compound, space group, case, method, remark, result
Zn4CdMgO6, #146, "neutral copper interstitial, 24-atom cell, chemical potentials of the pure elements", PBEsol+D3, doubtful: it includes the strain energy of another functional's geometry, formation enthalpy 3.64 eV
InGa5PAs5, P3m1, "S substituting for As (site 4 of 5), 1 in 15", PET-OMat-S (machine-learned potential), -, substitution energy E_sub -0.12 eV